Computed values

Q: What does OFR2 give for HfRh2Al5 in I4/mmm?
A: The D(E) averaged from about 0.4 eV below to about 0.4 eV above EF is 0.385 states/eV per atom.

Task: estimate the PBEsol result for Si substituting for Ge (next to 2 Ge, 5 Hf and 4 Mo) in Hf5Mo5Ge6 in P321 (1 in 12).
Answer: D(E) averaged from about 0.4 eV below to about 0.4 eV above EF 0.667 states/eV per atom

Q: What does PBEsol give for the neutral calcium vacancy in Ca2Pt4Zn3Sn in No. 115 (30-atom cell)?
A: The D(E) averaged from about 0.4 eV below to about 0.4 eV above EF is 0.359 states/eV per atom.

Q: What does r2SCAN give for TaCoGe in No. 215 (remark: doubtful: the average over energy may be far from the value at the Fermi level itself, and can even change the other way)?
A: The D(E) averaged from about 0.4 eV below to about 0.4 eV above EF is 0.461 states/eV per atom.

Q: What does r2SCAN give for a mercury-on-thallium substitution in TlPdF3 in No. 221 (1 in 8)?
A: The D(E) averaged from about 0.4 eV below to about 0.4 eV above EF is 0.313 states/eV per atom.

Task: estimate the r2SCAN result for a cadmium-on-gold substitution in NiAu4Cu2 in No. 139 (6.25% Cd).
Answer: D(E) averaged from about 0.4 eV below to about 0.4 eV above EF 0.435 states/eV per atom

Q: What does r2SCAN give for a neutral Ga vacancy in Ca5GaGe2 in I4/mcm (32-atom cell)?
A: The D(E) averaged from about 0.4 eV below to about 0.4 eV above EF is 0.537 states/eV per atom.

Task: estimate the r2SCAN+SOC result for Re substituting for Mo (12-fold site) in Mo3Al8 in C2/m (1 in 9).
Answer: D(E) averaged from about 0.4 eV below to about 0.4 eV above EF 0.217 states/eV per atom

Task: estimate the PBEsol result for neutral rhodium on the nickel site in Rh2NiGa3 in No. 123 (24-atom cell).
Answer: D(E) averaged from about 0.4 eV below to about 0.4 eV above EF 0.448 states/eV per atom

Q: What does r2SCAN give for a zinc-on-platinum substitution in Pt3Cu4 in No. 146 (16.7% Zn)?
A: The D(E) averaged from about 0.4 eV below to about 0.4 eV above EF is 0.400 states/eV per atom.

Task: estimate the r2SCAN result for Ti2FePtN in No. 65 (remark: doubtful: the average over energy may be far from the value at the Fermi level itself, and can even change the other way).
Answer: D(E) averaged from about 0.4 eV below to about 0.4 eV above EF 0.630 states/eV per atom

Task: estimate the r2SCAN result for a titanium-on-cobalt substitution in Co2FeAl in No. 225 (1 in 16) (remark: doubtful).
Answer: D(E) averaged from about 0.4 eV below to about 0.4 eV above EF 0.342 states/eV per atom, spin polarization near EF 0.82 %, M_tot per cell 40.62 μB and maximum spin magnetic moment on a single atom 3.031 μB

Task: estimate the MS2 result for a neutral Y interstitial in YGa3 in Pm-3m (32-atom cell).
Answer: D(E) averaged from about 0.4 eV below to about 0.4 eV above EF 0.414 states/eV per atom

Q: What does optB88-vdW give for a sodium-on-silicon substitution (site 2 of 2) in dipalladium silicide in No. 157 (1 in 9)?
A: The D(E) averaged from about 0.4 eV below to about 0.4 eV above EF is 0.303 states/eV per atom.

Q: What does r2SCAN give for La4AgZn3 in No. 123?
A: The D(E) averaged from about 0.4 eV below to about 0.4 eV above EF is 0.923 states/eV per atom.

Task: estimate the optPBE-vdW result for a tin-on-gallium substitution in BaMgGa in No. 129 (1 in 8).
Answer: D(E) averaged from about 0.4 eV below to about 0.4 eV above EF 0.717 states/eV per atom